Computed values

Compound & System & Functional & Remark & Result \\
\hline
clean (0001) facet of Ru & reaction HfCl4 → HfCl3* + Cl* at a full inhibitor layer of aniline (bound by aniline → C6H6N* + ½ H2; 1.9 per nm²), less one molecule per cell,, 1.57 nm² periodic slab model & r²SCAN+rVV10 & not checked against measurements & E$_{TS}$ relative to the separated reactants -2.85 eV; activation barrier from the adsorbed state 0.60 eV; change in transition-state energy due to the inhibitor (inhibited − uninhibited, most favorable site on each) -0.03 eV; ΔE$_{rxn}$ (separated reactants → adsorbed products) -3.00 eV \\
amorphous SiO$_{2}$ with 4.1 OH/nm² & reaction O-H* + HfCp2Me2 → O-Hf(C5H5)2Me* + CH4 (HfCp2Me2 = bis(cyclopentadienyl)dimethylhafnium) at a full inhibitor layer of (dimethylamino)trimethylsilane (bound by SiMe3(NMe2) + H* → SiC3H9* + C2H7N; 2.8 per nm²), 1.45 nm² periodic slab model & r²SCAN+rVV10 & not checked against measurements; from a constrained structure, not a true saddle; one patch of a glass that a learned potential made; the slab has a lower form; the true top may be higher & E$_{TS}$ relative to the separated reactants 1.95 eV; activation barrier from the adsorbed state 2.53 eV; change in transition-state energy due to the inhibitor (inhibited − uninhibited, most favorable site on each) 2.68 eV \\
clean (110) facet of W & reaction Si2Cl6 → Si2Cl5* + Cl*, 1.13 nm² periodic slab model & rev-vdW-DF2//r²SCAN+rVV10 & r2SCAN+rVV10 missed its lab check on barriers & E$_{TS}$ relative to the separated reactants -0.53 eV \\
amorphous HfO$_{2}$ with 6.7 OH/nm² & reaction Hf(NMe2)4 → HfC8H24N4(H)* (in which the surface's O-H bond parts, with what it took from the surface in brackets; Hf(NMe2)4 = tetrakis(dimethylamido)hafnium) at a full inhibitor layer of ethanethiol (bound by EtSH + OH* → C2H5S* + H2O; 3.3 per nm²), 1.19 nm² periodic slab model & ωB97M-V//r²SCAN+rVV10 & not checked against measurements; an unconfirmed saddle; one patch of a glass that a learned potential made & E$_{TS}$ relative to the separated reactants -0.75 eV; activation barrier from the adsorbed state 0.24 eV; change in transition-state energy due to the inhibitor (inhibited − uninhibited, most favorable site on each) 1.89 eV \\
non-crystalline Si$_{3}$N$_{4}$ with 4.3 surface NH$_{2}$ and 4.3 surface NH per square nanometer & reaction N-H* + MoO2Cl2 → N-MoO2Cl* + HCl at a full inhibitor layer of benzotriazole (bound by benzotriazole + NH2* → C6H4N3* + NH3; 3.4 per nm²), 1.16 nm² periodic slab model & ωB97M-V//r²SCAN+rVV10 & not checked against measurements; a higher saddle may lie on the way; an unconfirmed saddle; its edge-sharing tetrahedra may be unusually reactive; one patch of a glass that a learned potential made; the slab has a lower form & E$_{TS}$ relative to the separated reactants 1.08 eV; activation barrier from the adsorbed state 1.96 eV \\
bare TiN(100) slab & reaction InCp → In* + C5H5* (InCp = (cyclopentadienyl)indium), 1.16 nm² periodic slab model & r²SCAN+rVV10 & this method missed its lab check on barriers; a lower path may exist & E$_{TS}$ relative to the separated reactants -0.39 eV \\
amorphous Al$_{2}$O$_{3}$ with 7.2 OH/nm² & reaction Hf(MeCp)2Me2 → Hf(MeCp)2Me* + Me* (Hf(MeCp)2Me2 = dimethylbis(methylcyclopentadienyl)hafnium), 2.22 nm² periodic slab model & HSE06-D3(BJ)//r²SCAN+rVV10 & r2SCAN+rVV10 missed its lab check on barriers; a lower path may exist; one patch of a glass that a learned potential made; the slab has a lower form & E$_{TS}$ relative to the separated reactants -0.12 eV \\
bare Mo(110) & reaction [C2H5O]* + HfCl4 → Cl* + [C2H5O]HfCl3 at a full inhibitor layer of ethanol (bound by EtOH → C2H5O* + ½ H2; 5.9 per nm²), 1.54 nm² cell & optB88-vdW//r²SCAN+rVV10 & not checked against measurements; the top may be a constrained point on the way into the layer & E$_{TS}$ relative to the separated reactants 0.44 eV \\